With r²SCAN, we obtain for tetragonal Ir3PdSi4Y2 (P-4m2) a density of states at the Fermi energy of 0.42 per eV per atom.

With r²SCAN, we obtain for orthorhombic AlHf4Zn3 (Pmm2) an average interband ε₂ between 800 and 2500 nm of 25.

Calculations on orthorhombic Mo5NbV6 (Cmmm) with r²SCAN yield an average Bader volume of Nb of 16.3 Å³, an average Bader volume of V of 11.1 Å³ and an average Bader volume of Mo of 18.2 Å³.

With r2SCAN+rVV10, we obtain for tetragonal InSe3Y4 (I4/mmm) an elastic modulus c11 of 182 GPa, an elastic modulus c12 of 21.3 GPa, an elastic modulus c13 of 19.5 GPa, an elastic modulus c33 of 178 GPa, an elastic modulus c44 of 29.1 GPa and an elastic modulus c66 of 29.5 GPa.

Calculations on monoclinic Cu2PtTi (P21/m) with r²SCAN (remark: metallic, and in good metals electrons carry most of the heat) yield a B/G of 2.80, a longitudinal acoustic velocity of 4.77 km/s, a transverse speed of sound of 2.35 km/s, an average elastic wave velocity vm of 2.63 km/s, a T_Debye of 329 K and a κ_min of 0.92 W/m·K.

Calculations on orthorhombic AuCu2Pt (Cmmm) with r²SCAN yield a Pt 5d contribution to N(EF) in states per eV per Pt atom of 0.32, a Cu 3d contribution to N(EF) in states per eV per Cu atom of 0.15 and an Au 5d contribution to N(EF) in states per eV per Au atom of 0.044.

Calculations on LaScTeO6 (P-31c) with r²SCAN yield an avg. Bader charge (La) of 2.31 e, an avg. Bader charge (Sc) of 2.12 e, an avg. Bader charge (Te) of 3.44 e and an avg. Bader charge (O) of -1.31 e.

Calculations on rhombohedral ordered KBr0.625Cl0.375 (R-3m) with r2SCAN+rVV10 yield a theoretical Eg^dir of 5.16 eV.

Calculations on triclinic CoO6PtSr2 (P-1) with r2SCAN+U yield a resistivity × MFP, worst axis of 36.8 ×10⁻¹⁶ Ω m² and a current spin polarisation P of -100 %.

Calculations on C8H6ClN3O2S4 (P-1) with r2SCAN+rVV10 yield an electron effective mass m* of 5.40 m₀.

With r2SCAN+rVV10, we obtain for triclinic C28H28CoN2O12 (P-1) a K0 of 25 GPa.

With r²SCAN, we obtain for CaCu5Ga7 (Imm2) a resistivity × MFP, worst axis of 16.3 ×10⁻¹⁶ Ω m².

Calculations on monoclinic Hg2ORb4 (C2/m) with r²SCAN yield an EFG tensor eigenvalue Vzz for O of -0.61 ×10²¹ V/m², an EFG asymmetry (O) of 0.97, a magnitude of the O quadrupole coupling constant of 0.375 MHz and a highest pure quadrupole resonance frequency of oxygen of 0.100 MHz.

Calculations on trigonal As2Se3 (P-3m1) with r2SCAN+rVV10 yield a K0 of 40 GPa. When As2Se3 (amorphous) is measured, the bulk modulus is 14 GPa (adiabatic).

With r2SCAN+rVV10, we obtain for orthorhombic AgTe3TlU (Cmcm) an EFG tensor eigenvalue Vzz for Tl of -2.60 ×10²¹ V/m², an EFG asymmetry (Tl) of 0.71, an EFG tensor eigenvalue Vzz for Ag of -2.09 ×10²¹ V/m² and an EFG asymmetry (Ag) of 0.22.

With r²SCAN, we obtain for tetragonal ordered Zr4.5Ti0.5In (P4/mmm) an average Bader volume of Zr of 21.2 Å³, an average Bader volume of Ti of 17.8 Å³ and an average Bader volume of In of 28.9 Å³.

Calculations on KNbO3 (Pm-3m) with HSE yield a theoretical VBM–CBM gap of 2.8 eV.

With r2SCAN+U, we obtain for monoclinic I8NpPb2Rb (P2/m) a closest Np–I contact distance of 3.12 Å, a closest Pb–I contact distance of 3.17 Å and a closest Rb–I contact distance of 3.55 Å.

With r²SCAN, we obtain for hexagonal HfPd2Zn3 (P6/mmm) an average Bader volume of Hf of 16.3 Å³, an average Bader volume of Pd of 18.3 Å³ and an average Bader volume of Zn of 13.7 Å³.

With r2SCAN+rVV10, we obtain for monoclinic Br8GeSn2Sr (P2/m) a density of states effective mass for electrons of 1.8 m₀, an effective DOS Nc (T = 300 K) of 5.8e+19 cm^-3, an energy difference between the first and second conduction bands of 0.00 eV, a hole effective mass of 0.60 m₀, a hole density-of-states effective mass of 0.58 m₀ and an effective density of states at the valence band edge at 300 K of 1.1e+19 cm^-3.

Calculations on rhombohedral Li4ScTe8Y3 (R-3m) with r2SCAN+rVV10 yield a Te 5p-band center vs. VBM (occupied states) of -2.07 eV.

Calculations on tetragonal C8H8Br2CoN4 (I4122) with r2SCAN+rVV10 yield an occupation n_3d per Co atom of 7.3, a Co 3d-band center vs. VBM (occupied states) of -1.88 eV, an occupation n_2p per C atom of 2.4, a C 2p-band center vs. VBM (occupied states) of -5.79 eV, an occupation n_2p per N atom of 3.2 and a N 2p-band center vs. VBM (occupied states) of -4.98 eV.

With r²SCAN, we obtain for Y2Ag2In3 (C2/m) a K0 of 75 GPa.

Calculations on trigonal CaLa2Te3 (P-3m1) with r2SCAN+rVV10 yield a K0 of 52 GPa.

With r²SCAN, we obtain for tetragonal Cd4LiRh3 (I4/mmm) a real part ε1 of the complex permittivity for 633 nm light of -7.3 and an Im(ε) at 633 nm of 15.

Calculations on orthorhombic AsBaCdPSr (Cmc21) with r2SCAN+rVV10 yield a ΔHf of -1.2 eV/atom.

Calculations on monoclinic CrOSe2Y (C2/m) with r²SCAN yield an EFG tensor eigenvalue Vzz for Y of 9.53 ×10²¹ V/m², an EFG asymmetry (Y) of 0.18, an EFG tensor eigenvalue Vzz for O of 3.44 ×10²¹ V/m², an EFG asymmetry (O) of 0.07, a magnitude of the O quadrupole coupling constant of 2.13 MHz and a highest pure quadrupole resonance frequency of oxygen of 0.638 MHz.

With HSE, we obtain for monoclinic O6RuSr3 (P21/c) a theoretical VBM–CBM gap of 1.1 eV.

Calculations on monoclinic Ga2(HPO3)3·4H2O (P21) with r2SCAN shifted to the HSE06 gap yield a direct-transition absorption onset at α = 1 × 10⁴ cm⁻¹ of 7.74 eV, a theoretical energy difference ΔE (absorption onset minus band gap) of 0.30 eV, a direct-transition absorption onset at α = 10 × 10⁴ cm⁻¹ of 8.32 eV, an optical absorption coefficient for vertical transitions at a wavelength of 589 nm of 0.00 per μm and an ideal PCE at 0.5 μm absorber thickness (direct transitions only) of 0.0 %.

Calculations on monoclinic PtSe4V (Cm) with r2SCAN+rVV10 yield a bandgap pressure coefficient αP of -142 meV/GPa, a theoretical bandgap volume deformation potential αV of 4.83 eV, a theoretical direct band gap deformation potential ∂Eg,dir/∂ln V of 0.18 eV, a volume dependence of the magnetic moment, ∂ln m/∂ln V of 0.27 and a B of 33.9 GPa.

With r²SCAN, we obtain for orthorhombic Au5Mg6 (Immm) an Au 5d contribution to N(EF) in states per eV per Au atom of 0.043.

Calculations on orthorhombic NaO6SbW (Imma) with r²SCAN yield an electron effective mass along the c axis of 1.8 m₀, an electron mass parallel to the b-axis of 1.9 m₀ and an electron effective mass me* along the a direction of 3.6 m₀.